DFT results

According to LDA, a neutral cadmium vacancy (site 1 of 2) in YCd2BiO6 (R3, no. 146) (40-atom cell, from the pure elements) (remark: doubtful: it includes the strain energy of another functional's geometry) has a defect formation enthalpy ΔHf of 5.7 eV.
At the r2SCAN level, a neutral aluminum vacancy in HAlSO5 (C2/c, no. 15) (32-atom cell, from the pure elements) shows a defect formation enthalpy ΔHf of 14.0 eV.
According to r2SCAN, a neutral zirconium antisite on the palladium site in Zr2NbPd (P4/mmm, no. 123) (32-atom cell, from the pure elements) has a defect formation enthalpy ΔHf of 2.1 eV.
At the PBEsol level, a neutral antimony antisite on the vanadium site in NbVGe2Sb2 (P4mm, no. 99) (24-atom cell, from the pure elements) shows a defect formation enthalpy ΔHf of 4.3 eV.
At the SevenNet-l3i5 (machine-learned potential) level, a neutral As vacancy in Cs2AsTe3 (P21/c) (24-atom cell, from the pure elements) (remark: doubtful: it relaxed to a cell whose proportions differ from the given one's by over 8%) shows a defect formation enthalpy ΔHf of 0.2 eV.
At the LDA level, a neutral Se-on-S antisite in Pb4SSe2Te (P2/m) (32-atom cell, from the pure elements) shows a defect formation enthalpy ΔHf of 0.1 eV.
According to HSE06, a neutral selenium vacancy (next to 1 Ag and 3 Mo) in Chevrel-phase Mo6AgSe8 (30-atom cell, from the pure elements) (remark: doubtful: it includes the strain energy of another functional's geometry) has a defect formation enthalpy ΔHf of 2.4 eV.
At the LDA level, a neutral antimony vacancy (site 5 of 8) in In5Al3Sb8 (Pm, no. 6) (32-atom cell, from the pure elements) (remark: doubtful: it includes the strain energy of another functional's geometry) shows a defect formation enthalpy ΔHf of 2.5 eV.
According to HSE06, a neutral Y vacancy (next to 2 P, 1 S and 3 Se) in Y8P3Se4S (R-3m) (32-atom cell, from the pure elements) (remark: doubtful: it includes the strain energy of another functional's geometry) has a defect formation enthalpy ΔHf of 2.4 eV.
According to PBEsol, a neutral W vacancy (site 3 of 4) in W7MoN8 (P2) (32-atom cell, from the pure elements) has a defect formation enthalpy ΔHf of -2.1 eV.
According to PET-MAD-S 1.6 (machine-learned potential), a neutral platinum antisite on the copper site in Pt3Cu2 (R-3m, no. 166) (35-atom cell, Cu-rich) has a defect formation enthalpy ΔHf of 0.5 eV.
According to vdW-DF-cx, a neutral tellurium antisite on the selenium site (site 2 of 3) in Hf4S3Se3Te2 (P1, no. 1) (24-atom cell, from the pure elements) (remark: doubtful: it includes the strain energy of another functional's geometry) has a defect formation enthalpy ΔHf of 0.8 eV.
According to WC, a neutral copper antisite on the hafnium site in Hf3RhCoCuAl3 (P-6, no. 174) (27-atom cell, from the pure elements) (remark: doubtful: it includes the strain energy of another functional's geometry) has a defect formation enthalpy ΔHf of 2.2 eV.
According to MACE-MPA-0+D3(BJ) (machine-learned potential), a neutral aluminum vacancy (site 2 of 8) in Al8N7P (Cm, no. 8) (32-atom cell, from the pure elements) has a defect formation enthalpy ΔHf of 4.4 eV.
At the HSE06 level, a neutral gold antisite on the lanthanum site in La2Au6Al (P-3m1, no. 164) (27-atom cell, from the pure elements) (remark: doubtful: it includes the strain energy of another functional's geometry) shows a defect formation enthalpy ΔHf of 3.3 eV.
According to PET-MAD-S 1.6 (machine-learned potential), neutral interstitial strontium in Sr3Pd4Sb4 (Immm, no. 71) (33-atom cell, from the pure elements) has a defect formation enthalpy ΔHf of 1.1 eV.
At the PBEsol level, a neutral antimony vacancy (site 2 of 2) in Sr8BiSb5 (I-4, no. 82) (28-atom cell, from the pure elements) shows a defect formation enthalpy ΔHf of 0.7 eV.
At the vdW-DF-cx level, a neutral nickel vacancy in Ni2Se3 (R-3c, no. 167) (30-atom cell, Ni-rich) (remark: doubtful: it includes the strain energy of another functional's geometry) shows a defect formation enthalpy ΔHf of 0.9 eV.
According to LDA, a neutral palladium vacancy (site 1 of 3) in Sr2MgPd4Sb3 (P-4m2, no. 115) (30-atom cell, from the pure elements) (remark: doubtful: it includes the strain energy of another functional's geometry) has a defect formation enthalpy ΔHf of 1.3 eV.
At the MACE-MPA-0 (machine-learned potential) level, a neutral In vacancy in In2TeS4 (I4/m) (28-atom cell, from the pure elements) shows a defect formation enthalpy ΔHf of 1.7 eV.
According to HSE06, a neutral tantalum antisite on the niobium site in TaNbRu4Co2 (P4/mmm, no. 123) (32-atom cell, from the pure elements) (remark: doubtful: it includes the strain energy of another functional's geometry) has a defect formation enthalpy ΔHf of -0.3 eV.
According to HSE06, a neutral rhenium vacancy (6-fold site) in Re3P4 (P-1, no. 2) (35-atom cell, Re-rich) (remark: doubtful: it includes the strain energy of another functional's geometry) has a defect formation enthalpy ΔHf of 2.1 eV.
At the AM05 level, a neutral hafnium vacancy in HfZr3N (Pm-3m, no. 221) (40-atom cell, from the pure elements) (remark: doubtful: it includes the strain energy of another functional's geometry) shows a defect formation enthalpy ΔHf of 2.3 eV.
According to PBEsol, a neutral Ni-on-V antisite in LaVNiP2 (I-4m2) (25-atom cell, from the pure elements) has a defect formation enthalpy ΔHf of -0.3 eV.
According to HSE06, a neutral Al-on-Ga antisite (site 3 of 3) in Ga3AlNAs3 (Pm) (32-atom cell, from the pure elements) (remark: doubtful: it includes the strain energy of another functional's geometry) has a defect formation enthalpy ΔHf of -0.7 eV.
According to LDA, a neutral Hg vacancy (next to 1 S and 3 Se) in Cd4Hg3S6Se (R3m) (42-atom cell, from the pure elements) (remark: doubtful: it includes the strain energy of another functional's geometry) has a defect formation enthalpy ΔHf of 2.5 eV.
According to r2SCAN, a neutral Ca interstitial in CaSc2In9 (P4/mmm) (24-atom cell, from the pure elements) has a defect formation enthalpy ΔHf of 2.0 eV.
At the PBEsol level, a neutral As interstitial in PtPbAsO6 (P312) (27-atom cell, from the pure elements) (remark: doubtful) shows a defect formation enthalpy ΔHf of 0.1 eV.
At the PET-OMAD-S (machine-learned potential) level, a neutral Mo vacancy (site 1 of 5) in WMo8Pt3 (P2/m) (24-atom cell, from the pure elements) shows a defect formation enthalpy ΔHf of 2.5 eV.
According to MS-B86bl, a neutral hafnium antisite on the niobium site in Hf5NbN6 (R32, no. 155) (48-atom cell, from the pure elements) (remark: doubtful: it includes the strain energy of another functional's geometry) has a defect formation enthalpy ΔHf of -1.2 eV.
According to LDA, a neutral selenium vacancy (site 2 of 2) in Sc5Se4S (Immm, no. 71) (30-atom cell, from the pure elements) (remark: doubtful: it includes the strain energy of another functional's geometry) has a defect formation enthalpy ΔHf of 4.0 eV.
At the HSE06 level, a neutral copper vacancy (site 3 of 3) in Ti4Cu3Al (P4mm, no. 99) (32-atom cell, from the pure elements) (remark: doubtful: it includes the strain energy of another functional's geometry) shows a defect formation enthalpy ΔHf of 1.3 eV.